DFT results

We ran rev-vdW-DF2 on the transition state for diffusion of B into the Si/Ti-terminated C54-TiSi2(131) surface (axes a < b < c, 1.4 B atoms/nm², between its most stable site up to 2.15 Å deep and that 2.15 to 4.3 Å deep) (remark: the saddle leads to a state with a displaced host atom) and found that its vibrational wavenumber of B in the frozen host (lower of two modes normal to the path) is 492 cm-1 and its B vibrational frequency (higher of two transverse modes, frozen lattice) is 551 cm-1.